First-principles data

solution-phase oxidation by HO2⁻ of the Ge–Si linkage in Ge(SiH3)(OH)2–SiH3 (a cluster mimicking SiGe, with water as solvent), 2 further explicit waters, etchant at 1 mol/L, multistep oxidation by ωB97M-V/SMD//B3LYP-D4 (remark: this method missed its lab check) -> electronic energy of the first transition state relative to the separated reactants (Si-O forms) -45.9 kJ/mol, electronic energy of the first intermediate relative to the separated reactants (with the bond whole) -66.9 kJ/mol, electronic energy of the second transition state relative to the separated reactants (Ge-Si breaks) -48.2 kJ/mol, electronic energy of the second intermediate relative to the separated reactants (with the bond broken and nothing in its place) -85.1 kJ/mol, electronic energy of the third transition state relative to the separated reactants (Ge-O forms and O-O breaks) -38.5 kJ/mol